First-principles data

formula & system & theory & remark & log10 of the high-pressure-limit rate constant (cm³ molecule⁻¹ s⁻¹) at 100 °C & log10 of the high-pressure-limit rate constant (cm³ molecule⁻¹ s⁻¹) at 200 °C & log10 of the high-pressure-limit rate constant (cm³ molecule⁻¹ s⁻¹) at 300 °C & log10 of the high-pressure-limit rate constant (cm³ molecule⁻¹ s⁻¹) at 400 °C \\
\hline
protolytic cleavage of a ligand from ReF6 by (CH3)2NNH2 yielding Re(CH3N(CH3)NH)F5 and HF in the gas phase & - & transition-state theory with Eckart tunneling on ωB97M-V//ωB97X-D3(BJ) & this method missed its lab check on rates; overstated, as the saddle lies below the reactants; strong spin-orbit coupling is left out & -13.7 & -14.2 & -14.5 & -14.7 \\
homogeneous gas-phase protolytic reaction between Si(CH3)4 and PH3 producing CH3Si(CH3)2PH2 and CH4 & - & transition-state theory with Eckart tunneling on PW6B95-D3(BJ)//ωB97X-D3(BJ) & the same calculation in ωB97M-V missed its lab check on rates & -52.2 & -43.9 & -38.5 & -34.6 \\
homogeneous gas-phase protolytic reaction between MoCl4F and HF producing MoCl3F2 and HCl & - & transition-state theory with Eckart tunneling on PW6B95-D3(BJ)//ωB97X-D3(BJ) & the same calculation in ωB97M-V missed its lab check on rates & -15.7 & -15.1 & -14.7 & -14.4 \\
gas-phase abstraction by OH from Ni(tmeda)Cl2, giving Ni(CH3N(CH2)CH2CH2N(CH3)CH3)Cl2 and H2O & tmeda: tetramethylethylenediamine & transition-state theory with Eckart tunneling on PW6B95-D3(BJ)//ωB97X-D3(BJ) (ωB97X-V for some structures) & not checked against measurements; spin-contaminated & -15.3 & -15.2 & -15.0 & -14.8 \\
homogeneous gas-phase protolytic reaction between VCl4 and N2H4 producing V(NH2NH)Cl3 and HCl & - & transition-state theory with Eckart tunneling on r2SCAN-D4//ωB97X-D3(BJ) & the same calculation in ωB97M-V missed its lab check on rates; overstated, as the saddle lies below the reactants & -10.1 & -11.0 & -11.5 & -11.9 \\
the gas-phase protolysis Hf(CH3O)2(NH2)2 + NH3 → Hf(CH3O)(NH2)3 + CH3OH & - & transition-state theory with Eckart tunneling on PBE0-D3(BJ)//ωB97X-D3(BJ) & the same calculation in ωB97M-V missed its lab check on rates & -19.0 & -17.0 & -16.2 & -15.8 \\
the gas-phase ligand exchange PtF6 + Ga(CH3)3 → Pt(CH3)F5 + Ga(CH3)2F & - & transition-state theory with Eckart tunneling on PBE0-D3(BJ)//ωB97X-D3(BJ) & not checked against measurements; in ωB97M-V at 300 °C it's limited by collisions, so only an upper bound; a far lower saddle may exist; overstated, as the saddle lies below the reactants; strong spin-orbit coupling is left out & -9.6 & -9.6 & -9.5 & -9.5 \\
addition reaction WOCl4 + HCOOH → W(HCOO)(OH)Cl4 in the gas phase & - & transition-state theory with Eckart tunneling on ωB97M-V//ωB97X-D3(BJ) & not checked against measurements; may be far slower at low pressure & -22.0 & -20.4 & -19.2 & -18.4 \\